DFT results

r2SCAN-D4//PBE0-D3(BJ) run on gas-phase reaction ZnCl(NHiPr) → ZnCl(NH2) + propene (remark: not checked against measurements) finished: reaction enthalpy at 298 K = 67.6 kJ/mol
r2SCAN+rVV10 run on Cr(CO)6 on Si(111) whose top Si atoms each carry one H, not dissociated, surface concentration 0.87E14 cm-2 finished: net Bader charge on the adsorbate = -0.03 e, vacuum level shift on adsorption = -0.03 eV
harmonic transition-state theory on r2SCAN+rVV10//rev-vdW-DF2 run on the reaction Ti(NH2)(HF)F3* → Ti(NH2)F3* + HF* on N/Ti-terminated TiN(100) (remark: the same calculation in rev-vdW-DF2 missed its lab check on barriers; freeing the products takes more than this barrier; a reactant or product has no intact minimum) finished: log10 of the forward rate constant in s⁻¹ (200 °C) = 10.2, log10 of the forward rate constant in s⁻¹ (300 °C) = 10.7, log10 of the forward rate constant in s⁻¹ (400 °C) = 11.0
r2SCAN+rVV10 run on a single Ni adatom on Mo(110), unreacted with the surface (remark: this method missed its lab check) finished: binding energy against the free atom (positive if bound) = 4.48 eV
LAK on r2SCAN geometries run on amorphous InGaZnO4, O atom (bonded to 1 In, 1 Ga and 1 Zn; 3.60 Å from the defect) at an O vacancy (charge +2; the missing O was bonded to 1 In, 1 Ga and 1 Zn; nearest metals Ga at 2.1 Å, Zn at 2.1 Å, In at 2.5 Å, Ga at 3.0 Å and Zn at 3.4 Å) (remark: such values missed their lab check; a learned potential made the glass) finished: quadrupole coupling C_Q of ¹⁷O = 5.12 MHz
r2SCAN+rVV10//rev-vdW-DF2 run on SiH2F(ads) → SiH2(ads) + F(ads) on C54-TiSi2(131) (Si/Ti termination, a < b < c) (remark: not checked against measurements) finished: reaction energy (each species adsorbed separately) = -0.56 eV
HSE06 (relaxed in HSE06) run on O vacancy with one H inside, in amorphous InZnO (cation ratio In:Zn = 5:1), electron chemical potential at the CBM, 9 sampled sites that can bind excess electrons (remark: a learned potential made the glass; not checked against measurements) finished: share of sites whose stable charge is +1 = 100 %
DD-PBE0 on HSE06 geometries run on β-N4Si3, defect pair of a nitrogen-site vacancy and a silicon-site vacancy (VN–VSi), charge +1, spin 1, on the N site with 3 Si at a mean 1.73 Å, about C1 symmetry, nucleus: Si with 4 N at 1.70 to 1.75 Å, 1.7 Å from the atom with the most spin finished: net spin on the atom (in its Voronoi cell) = 0.000 electrons
PBE0-D3(BJ) on r2SCAN+rVV10 geometries run on amorphous phosphosilicate with a 1:8 phosphorus-to-silicon atom ratio (represented by Si32P4O74), one Ne atom, at the migration bottleneck of one glass model, inside a ring with 9 Si, 1 P and 10 O members, centred 2.21 Å from the nearest atom before gas insertion, tightest contact 2.49 Å from guest Ne to host O (remark: not checked against measurements; the glass is a bond-switching model) finished: barrier to permeation (highest point of the easiest path through the glass, relative to the free gas) = 0.40 eV, barrier to diffusion (highest point of the easiest path through the glass, relative to the lowest site) = 0.49 eV
r2SCAN-D4//ωB97X-D3(BJ) run on the gas-phase dissociation GaCl3(PMe3) → GaCl3 + PMe3 (remark: not checked against measurements) finished: bond dissociation energy at 0 K = 1.63 eV
r2SCAN-D4//PBE0-D3(BJ) run on the gas-phase reaction Zr(OMe)3(SH) → Zr(OMe)3 + SH (remark: not checked against measurements) finished: bond dissociation enthalpy at 298 K = 373.8 kJ/mol
transition-state theory on r2SCAN+rVV10 run on CH2-bridged OSG (SiCOH) with CH2 at 25% of the bridging sites (modeled as Si32C16O48H32), reaction Si-C + H2O → Si-OH + H-C of one molecule with one Si-C bond, for one 1.84 Å Si–C bond selected for low transition-state energy, attacked Si coordinated by 2 O and 2 C, leaving C by 2 H and 2 Si, at 105°, 113° and 122° to the breaking bond (remark: not checked against measurements; the glass is a bond-switching model; no tunnelling or back reaction) finished: log10 of the prefactor in s⁻¹ (including the zero-point term, 900 °C) = 12.1
ωB97M-V//ωB97X-D3(BJ) run on gas-phase dissociative electron attachment e⁻ + AlMe2(Me-amd) → AlMe(Me-amd) + CH3⁻, Me-amd: N,N'-dimethylacetamidinato (remark: not checked against measurements) finished: thermochemical threshold energy at 0 K = 3.73 eV
optB88-vdW//rev-vdW-DF2 run on the reaction Co(iPr-dad)2* → Co(CH3CH(CH3)NCHCNCH(CH3)CH3)(iPr-dad)* + H* on Co/Si-terminated CoSi(100) precovered with 20.5 Co per nm², 1.56 nm² cell, iPr-dad: 1,4-diisopropyl-1,4-diazabutadiene (remark: the same calculation in rev-vdW-DF2 missed its lab check on clean surfaces' barriers; a structure isn't fully relaxed; it binds differently on the clean surface) finished: energy of the transition state less that on the clean surface, both relative to the gas = -1.70 eV
binary-encounter-Bethe (BEB) theory on Hartree-Fock orbitals with an ωB97M-V threshold run on gaseous Si(allyl)H3, name: (allyl)silane (remark: not checked against measurements) finished: peak total electron-impact ionization cross section = 11.5 Å², electron energy at the peak of the ionization cross section = 70 eV
LAK with a full core hole on r2SCAN geometries run on a-InGaZnO (In:Ga:Zn = 1:3:6), O atom (neighbours Ga at 1.85 Å (which has 4 O), Ga at 1.85 Å (4 O), Zn at 2.02 Å (3 O); 3.46 Å from the defect) at an O vacancy (charge 0; the missing O was bonded to 1 Ga and 2 Zn; nearest metals Ga at 1.5 Å, Zn at 1.6 Å, Zn at 2.6 Å, Ga at 2.9 Å and Zn at 3.7 Å) (remark: such values missed their lab check; a learned potential made the glass; includes a lasting rearrangement of the glass) finished: shift of the onset of the O K-edge absorption (relative to the same atom without the defect) = -0.67 eV, shift of the centroid of the O K-edge absorption (relative to the same atom without the defect) = 0.19 eV
RPBE//r2SCAN+rVV10 run on hydroxylated m-HfO2(-111) with 2.3 terminal and 2.3 bridging OH groups per nm², reaction O-H* + Ir(acac)3 → O-Ir(acac)2* + Hacac (first ligand exchange), slab model with a 1.31 nm² lateral cell (remark: r2SCAN+rVV10 missed its lab check on barriers) finished: overall barrier (largest rise from any state to a later one, desorption included) = 2.63 eV
vdW-DF2 run on CH4/Al(111), clean surface, not dissociated, surface concentration 0.91E14 cm-2 (remark: the same calculation in r2SCAN+rVV10 missed its lab check) finished: adsorption energy (negative if bound) = -0.13 eV
LDA on r2SCAN+rVV10 geometries run on Fe in place of Ti paired with a vacancy of O at the head-to-tail 90° domain wall on (101) in tetragonal PbTiO3, charge +1, defect at (0.5, 0.5, 0.5) and (1, 0.5, 0.5) of the non-polar parent's cell, one defect per 89 Å² of wall (remark: not checked against measurements; the periodic cell distorts the wall's potential step; uncorrected for its images' field, which can attract the wall) finished: binding energy to the wall (positive if they attract) = 0.013 eV, size of its energy difference between the two domains = 0.559 eV
PBEsol on r2SCAN geometries run on cubic CSi (F-43m), P_C at the ESF on the (111) plane, charge state +1 (remark: not checked against measurements) finished: segregation energy (on the site nearest the fault plane, negative if bound, from the side of the polar fault on which the guest's energy is lower) = 0.080 eV, segregation energy (on the lowest site near the fault, negative if bound, from the side of the polar fault on which the guest's energy is lower) = 0.034 eV
RPBE//rev-vdW-DF2 run on the reaction CH3F* → CH3* + F* on Al-terminated Al3Ti(110) finished: activation barrier from the adsorbed reactant = 0.60 eV, energy of the transition state relative to the gas-phase reactant = 0.67 eV
HSE06 ΔSCF on r2SCAN+rVV10 geometries run on dried amorphous SiO2, with strained, exposed Si and 1.4 free OH per nm², C atom (in C5H7O2; bonded to 3 H and C; C-C 1.49 Å) of reacted acetylacetone (enol) (split into C5H7O2 (on Si) and H (on O)), coverage 0.69 per nm² (remark: not checked against measurements; one small patch, and a learned potential made the glass; the surface is metastable, as it has a lower form; other products may be lower) finished: core-level C 1s binding-energy shift (relative to C bonded to 3 H and C in gaseous Hacac, 1.50 Å from its heavy neighbour) = 0.22 eV
RPBE//r2SCAN+rVV10 run on clean Si(001)-2×1, calculated in a cell of four dimers, neutral Ge atom on Si's site, simulation box cross-sectional area: 1.18 nm2 (remark: r2SCAN+rVV10 missed its lab check) finished: segregation energy from the ninth atomic layer to the top atomic layer (negative if favourable) = -0.43 eV, segregation energy from the ninth atomic layer to the second atomic layer (negative if favourable) = -0.04 eV, segregation energy from the ninth atomic layer to the third atomic layer (between the dimer rows) (negative if favourable) = -0.06 eV, segregation energy from the ninth atomic layer to the third atomic layer (under a dimer row) (negative if favourable) = 0.03 eV, segregation energy from the ninth atomic layer to the fourth atomic layer (between the dimer rows) (negative if favourable) = -0.05 eV, segregation energy from the ninth atomic layer to the fourth atomic layer (under a dimer row) (negative if favourable) = 0.03 eV
r2SCAN+rVV10 run on Zr-doped rutile TiO2 (1 Zr replacing Ti in 8 formula units), epitaxial (001) film, -2% in-plane biaxial strain, C2/m symmetry (remark: not checked against measurements) finished: share of O in the valence band edge = 0.99, share of Ti in the conduction band edge = 0.95
r2SCAN+rVV10 run on iPrOH adsorbed on diamond(100)-(2×1), with one H on each dimer atom, coverage 0.99 per nm², intact finished: net Bader charge on the adsorbate = -0.01 e, vacuum level shift on adsorption = 0.23 eV
HSE06 ΔSCF on r2SCAN+rVV10 geometries run on clean α-Al2O3(0001), Si atom (in C2H6FSi; bonded to F and 2 C, and to O of the surface) of reacted SiMe3F (split into C2H6FSi (on Al and O) and CH3 (on Al)), 0.73 nm⁻² coverage (remark: its lab check passed, but had no case like this; other products may be lower) finished: core-level Si 2p3/2 binding energy (from the vacuum level of the adsorbate-free surface, calibrated to one measured line) = 107.71 eV
HSE06 run on cubic Y2O3 (Ia-3), interstitial Pd (remark: a lower state may be missing; less sure for a partly filled d or f shell; the host's gap may be too narrow; this method missed its lab check) finished: transition level above valence band (+1/0) = 2.89 eV, transition level below conduction band (+1/0) = 2.76 eV, transition level above valence band (0/-2) = 4.87 eV, transition level below conduction band (0/-2) = 0.78 eV
LAK + Landauer transport run on hcp-Ru (21-31) twin boundary (solute: C), at interstitial sites, 3.21 atoms nm⁻² of solute (remark: the same calculation in r2SCAN missed its lab check on pure metals' clean boundaries; may not be converged) finished: specific resistance added to the clean boundary's = -0.062 fΩ m², specific resistance = 0.717 fΩ m², mean electron reflection probability = 52.1 %, Landauer conductance per area = 0.7270 ×10¹⁵ S/m²
optB88-vdW//rev-vdW-DF2 run on CH3C(CH2)OH adsorbate on Rh(111) (remark: the same calculation in rev-vdW-DF2 missed its lab check) finished: adsorption energy (negative if bound) = -1.34 eV, formation energy (against CH4(g), H2O(g) and H2(g)) = 1.97 eV
r2SCAN+rVV10 run on AlEt3 adsorbed on a free monolayer of WSe2, not dissociated, surface concentration 0.66E14 cm-2 finished: deformation energy of the surface = 0.00 eV, deformation energy of the adsorbate = 0.06 eV, interaction energy of the deformed adsorbate and surface = -0.81 eV, nonlocal dispersion term of the adsorption energy = -0.52 eV
HSE06 run on substitutional N at the O site in a-InGaZnO with In:Ga:Zn = 10:1:1, O position with first-shell In at 2.09, 2.15, 2.18 Å in the undefected host, EF at the CB minimum, (1/2)N2 and (1/2)O2 as energy references (remark: a learned potential made the glass; not checked against measurements, and a related check on crystals missed; one site in one model) finished: formation energy (charge +1) = 5.11 eV, formation energy (charge -1) = 4.29 eV
rev-vdW-DF2 run on surface-bound MoOCl4 on silicon-terminated Mo5Si3(110) (remark: this method missed its lab check on binding energies) finished: harmonic free energy of adsorption at 10 Pa (200 °C) = -2.00 eV, harmonic free energy of adsorption at 10 Pa (300 °C) = -1.70 eV, harmonic free energy of adsorption at 10 Pa (400 °C) = -1.41 eV